First-principles data

Within LDA, GaAsO$_4$ (#141) is found to have a mean clamped-ion dielectric constant of 4.342, a static refractive index n(0) averaged over directions of 2.084 and a refractive index difference n$_e$ − n$_o$ of 0.154.

Within SG4, YAlSi$_2$O$_7$ (#5) is found to have a mean clamped-ion dielectric constant of 3.282 and a static refractive index n(0) averaged over directions of 1.812.

K$_3$Na$_3$SbAs$_2$H$_3$ (#146) was studied in r2SCAN, where its mean clamped-ion dielectric constant equals 4.777 and its static refractive index n(0) averaged over directions equals 2.186.

V2MoO8 (Cmm2) (-2.25% uniaxial strain along [010]) was studied in PBEsol (remark: doubtful), where its mean clamped-ion dielectric constant equals 6.176 and its static refractive index n(0) averaged over directions equals 2.485.

Cd3Zn2S3Se2 (R3m) was studied in PBEsol (remark: doubtful), where its mean clamped-ion dielectric constant equals 6.895, its orientation-averaged phonon thermal conductivity at 300 K equals 8.830 W/m·K, its κ$_L$ perpendicular to c at 300 K equals 9.526 W/m·K, its c-axis phonon thermal conductivity κ$_{ph}$ at T = 300 K equals 7.438 W/m·K, its mean phonon thermal conductivity κ$_{ph}$ at 300 K, excluding phonon-isotope scattering equals 9.136 W/m·K and its static refractive index n(0) averaged over directions equals 2.626.

Ca$_2$MgTeO$_6$ (#12) was studied in r2SCAN, where its mean clamped-ion dielectric constant equals 3.439 and its static refractive index n(0) averaged over directions equals 1.855.

SrCd2As2O8 (R-3) was studied in AK13, where its mean clamped-ion dielectric constant equals 3.374, its static refractive index n(0) averaged over directions equals 1.837 and its refractive index difference n$_e$ − n$_o$ equals -0.001.

Within PBEsol, Ca$_4$AsP$_{11}$ (#1) ((100)-plane biaxial strain: -2%) (remark: doubtful) is found to have a mean clamped-ion dielectric constant of 12.78 and a static refractive index n(0) averaged over directions of 3.575.